chalcopyrite CuAlS2 [I-42d] | sX-LDA | calculated band gap 3.26 eV [lab value: band gap = 3.5 eV (chalcopyrite, 298 K)]
Fe6CoAl [P4/mmm] | mBEEF | calculated band gap 0.00 eV
C8H18N2Te4 [C2/m], biaxially strained by -0.75% in the (100) plane | HSE12 | calculated band gap 1.55 eV
SRO [P63mc], at p = 15 GPa | HSEsol | calculated band gap 0.00 eV [lab value: SrRuO3 (Pnma) at ambient pressure: band gap = 0 eV (a metal, no gap)]
CaIn2SiO6 [Cc], at p = 6 GPa | optPBE-vdW | calculated band gap 2.43 eV
Cd3AsCl2Br [Pm] | hybrid DFT (HSE06) | calculated band gap 1.64 eV
Ti4Si2CN [P-3m1] | hybrid DFT (HSE06) | calculated band gap 0.00 eV
Y2Pt3Pd3 [Pmmm], +3% biaxial strain in the (001) plane, other dimensions held | DFT (PBEsol) | calculated band gap 0.00 eV